Computed values

Calculations on the reaction O-H* + Ru(C6H6)(chd) → O-Ru(C6H6)(chd·H)* (Ru(C6H6)(chd) = (benzene)(1,3-cyclohexadiene)ruthenium) on Cu2O(100) with 5.6 bridging OH per nm² (a model of copper's native oxide) (1.43 nm² cell) with r2SCAN+rVV10 (remark: this method missed its lab check on barriers; a lower path may exist) yield an activation barrier from the adsorbed state of 1.33 eV and a transition-state level, with the zero of energy at the separated reactants of 0.34 eV.

With rev-vdW-DF2//r2SCAN+rVV10, we obtain for the reaction N2(g) → N2* (addition to dangling bonds; one N atom bonds to each site) at two neighbouring top atoms (bare C and bare C) on 4H-SiC(000-1), otherwise H-terminated (surface cell area 0.98 nm²) (remark: r2SCAN+rVV10 missed its lab check on barriers; a spin crossing wasn't calculated; its electronic state is in doubt) an activation energy from the adsorbed state of 0.43 eV, a ΔE‡ measured from the infinitely separated reactants of 0.32 eV, a reverse barrier from an intermediate of 0.75 eV and an energetic span δE, max(E_j − E_i) with state j after state i of 0.43 eV.